We ran DFT-r2SCAN on Zn substituting for In in Sc3In2Al2N7 (R-3m) (16.7% Zn) (remark: doubtful: two programs disagree under PBEsol) and found that its net spin moment of the cell is 0.379 μB.
We ran DFT-r2SCAN on an iron atom occupying a manganese lattice site (Fe_{Mn}) in baryte-type cesium permanganate (1 of 4 replaced) and found that its net spin moment of the cell is 1 μB and its largest spin moment on one atom is 0.682 μB.
We ran DFT-r2SCAN on neutral chromium on the zirconium site (Cr_{Zr}) (site 3 of 3) in CrN7Zr6 (R-3m, #166) (42-atom supercell) (remark: doubtful) and found that its net spin moment of the cell is 9.696 μB.
We ran DFT-PBEsol on an antimony atom occupying a silicon lattice site (Sb_{Si}) (site 1 of 3) in Co6Si6Ti (P-31m, #162) (1 of 18 replaced) (remark: doubtful) and found that its net spin moment of the cell is 0.486 μB.
When a carbon atom occupying a boron lattice site (C_{B}) in AlAs2B (P-4m2, #115) (1 of 8 replaced) is calculated with r2SCAN+D3(BJ)-ATM (remark: doubtful), the net spin moment of the cell is 0.333 μB and the largest spin moment on one atom is 0.045 μB.
When Co substituting for Ga in hexagonal InGaO3 (P63/mmc) (1 in 8) is calculated with PBEsol+SOC, the net spin moment of the cell is 2.017 μB, the largest spin moment on one atom is 1.669 μB and the largest orbital moment on one atom, in size is 0.011 μB.
We ran SCAN on a tin atom occupying an arsenic lattice site (Sn_{As}) in As4BrKO6 (P6/mmm, #191) (1 of 12 replaced) and found that its net spin moment of the cell is 1 μB and its largest spin moment on one atom is 0.339 μB.
When a neutral fluorine-site vacancy (V_{F}) (site 3 of 4) in F6InTiTl (Cm, #8) (36-atom supercell) is calculated with DFT-PBEsol, the net spin moment of the cell is 1 μB and the largest spin moment on one atom is 0.277 μB.
When a neutral Ba-on-U antisite in Ba2CaUO6 (P21/c) (40-atom cell) is calculated with DFT-r2SCAN, the net spin moment of the cell is 3.996 μB and the largest spin moment on one atom is 0.466 μB.
We ran DFT-PBEsol on a neutral V vacancy in PbBiVO5 (P-1) (32-atom cell) and found that its net spin moment of the cell is 1 μB and its largest spin moment on one atom is 0.287 μB.
We ran optB88-vdW on a calcium atom occupying a magnesium lattice site (Ca_{Mg}) in F6MgMnRb2 (P4/mmm, #123) (1 of 4 replaced) (remark: not the ground state) and found that its net spin moment of the cell is 20 μB and its largest spin moment on one atom is 4.598 μB.
When a neutral cesium-site vacancy (V_{Cs}) (site 2 of 2) in BrClCs2F2 (I4mm, #107) (30-atom supercell) is calculated with BLYP, the net spin moment of the cell is 0.996 μB and the largest spin moment on one atom is 0.078 μB.
We ran mTASK on a sodium atom occupying a germanium lattice site (Na_{Ge}) in MgAgAs-type GePtTi (1 of 8 replaced) (remark: doubtful: the moment doesn't fit the electron count, so bands are partly filled on this k-mesh) and found that its net spin moment of the cell is 1.667 μB and its largest spin moment on one atom is 0.522 μB.
We ran r2SCAN+rVV10 on a niobium atom occupying a calcium lattice site (Nb_{Ca}) in cubic antiperovskite Ca3GeO (Pm-3m, #221) (1 of 21 replaced) and found that its net spin moment of the cell is 3 μB and its largest spin moment on one atom is 1.633 μB.
When a neutral Na vacancy (site 3 of 4) in Na4CoO4 (P-1) (36-atom cell) is calculated with r2SCAN+rVV10 (remark: not the ground state), the net spin moment of the cell is 19 μB and the largest spin moment on one atom is 3.072 μB.
We ran DFT-r2SCAN on an indium atom occupying a germanium lattice site (In_{Ge}) (site 2 of 2) in Bi2Ge2Te5 (R3m, #160) (1 of 8 replaced) (remark: doubtful: the moment doesn't fit the electron count, so bands are partly filled on this k-mesh) and found that its net spin moment of the cell is 0.646 μB and its largest spin moment on one atom is 0.078 μB.
We ran DFT (LDA) on a sulfur atom occupying a fluorine lattice site (S_{F}) in rutile magnesium fluoride (P42/mnm, #136) (-1% biaxial strain in the (001) plane, 1/16 doping) and found that its net spin moment of the cell is 1 μB and its largest spin moment on one atom is 0.756 μB.
We ran DFT-r2SCAN on a neutral nitrogen-site vacancy (V_{N}) in H2KN (P21212, #18) (32-atom supercell) and found that its net spin moment of the cell is 0.969 μB and its largest spin moment on one atom is 0.022 μB.
We ran DFT-r2SCAN on a neutral calcium-site vacancy (V_{Ca}) (site 1 of 2) in Ca4GeN8Sn3 (R-3m, #166) (32-atom supercell) and found that its net spin moment of the cell is 1.969 μB and its largest spin moment on one atom is 0.161 μB.
We ran r2SCAN+rVV10 on a neutral zinc-site vacancy (V_{Zn}) (site 1 of 2) in CdMgO8Zn6 (P3m1, #156) (32-atom supercell) and found that its net spin moment of the cell is 1.942 μB and its largest spin moment on one atom is 0.400 μB.
We ran OFR2 on a lead atom occupying a potassium lattice site (Pb_{K}) in AuBr6K2Mn (P-1, #2) (1 of 6 replaced) and found that its net spin moment of the cell is 13 μB and its largest spin moment on one atom is 4.095 μB.
We ran r2SCAN+rVV10 on a magnesium atom occupying an aluminum lattice site (Mg_{Al}) in AlGeO5Y (Pbam, #55) (1 of 4 replaced) and found that its net spin moment of the cell is 1 μB and its largest spin moment on one atom is 0.411 μB.
When a gallium atom occupying a cadmium lattice site (Ga_{Cd}) (site 3 of 8) in ordered CdS0.25Se0.75 (P3m1, #156) (1 of 24 replaced) is calculated with r2SCAN+rVV10 (remark: doubtful), the net spin moment of the cell is 0.342 μB and the largest spin moment on one atom is 0.073 μB.
We ran optB88-vdW on a molybdenum atom occupying a niobium lattice site (Mo_{Nb}) in barium aluminum niobate (Fm-3m, #225) (1 of 4 replaced) and found that its net spin moment of the cell is 1 μB and its largest spin moment on one atom is 0.686 μB.